* B₃C₅U₄ in Pmm2, orthorhombic: DFT (PBEsol) formation enthalpy -0.4 eV atom⁻¹